{"compound": "zincblende InP", "system": "O atom occupying a P lattice site, charge state +1, free-carrier scattering neglected", "method": "HSE06 (partly with r2SCAN force constants) + T-matrix and Boltzmann transport", "remark": "the same calculation in r2SCAN missed its lab check on dopants that give free carriers; the defect's scattering is probably a little low; the change in the bonds probably reaches beyond the atoms calculated", "number density of defects degrading the 300 K lattice thermal conductivity by 10% [per cm³]": 1.5e+19, "number density of defects degrading the 300 K lattice thermal conductivity by 50% [per cm³]": 2.2e+20}